Calculated properties

According to r²SCAN+rVV10 on rev-vdW-DF2 geometries, an ordered monolayer of the thiol C6HF5S (R-SH → RS* + H*, R = pentafluorophenyl, H* on a surface anion) on bare monoclinic HfO₂(1̄11) substrate (1-molecule cell, 2.29 molecules/nm²) (remark: not checked against measurements) has a reaction energy per molecule (from the uncoated surface and the gas, negative if favourable) of -2.43 eV.
At the BEEF-vdW on rev-vdW-DF2 geometries level, an ordered monolayer of the thiol C6H6S (R-SH → RS* + H*, R = phenyl, H* on a surface anion) on bare α-Al2O3(0001) (2.56 molecules per nm², 1 per cell) (remark: not checked against measurements) shows a reaction energy per molecule (from the uncoated surface and the gas, negative if favourable) of -1.77 eV.